DFT results

r2SCAN run on Ag3NbSeTe3 (Ima2), Cm order with 42% unlike pairs finished: hole mass (harmonic mean over directions) = 0.495 m_e, energy relative to the R3m order = 2.668 meV/atom
r2SCAN run on InGaO3 (P61), -3% uniaxial strain along [0001], other dimensions held (remark: doubtful) finished: hole mass (harmonic mean over directions) = 5.008 m_e
rVV10 run on C7H6N2 (P21), at 0.5 GPa (remark: doubtful) finished: hole mass (harmonic mean over directions) = 5.767 m_e
r2SCAN+D3(BJ) run on C10H2I2O2S2 (No. 14), at 1.5 GPa finished: hole mass (harmonic mean over directions) = 1.252 m_e